DFT results

formula & case & method & remark & result \\
\hline
Ir(111) with one fcc-bound O atom per four top-layer Ir atoms (2×2 periodicity) & C atom (bonded to H and 2 C, and to O of the surface) of intact adsorbed CpH, adsorption density 0.98 nm⁻² & RPBE ΔSCF on r²SCAN+rVV10 geometries & not checked against measurements; a bond of the surface opens & core-level C 1s binding-energy shift (relative to C bonded to H and 2 C in gaseous CpH, 1.35 and 1.50 Å from its heavy neighbours, after adding the adsorbate-free surface's work function) 0.88 eV \\
α-cristobalite SiO2(101) with 4.9 Q³ silanols/nm² & C atom (in C4H13N2OZr; bonded to 3 H and N; C-N 1.47 Å; one of 3 alike) of the adsorbed product of the step O-Zr(NMe2)3* + H2O → O-Zr(NMe2)2(OH)* + HNMe2 (earlier: Zr(NMe2)4 binds at O-H and loses NMe2 as HNMe2), adsorption density 0.61 nm⁻² & PBEsol ΔSCF on r²SCAN+rVV10 geometries & not checked against measurements; the product may have lower forms & C 1s core-level binding-energy shift relative to C bonded to 3 H and N in gaseous Zr(NMe2)4, averaged over 8 such atoms 0.14 eV \\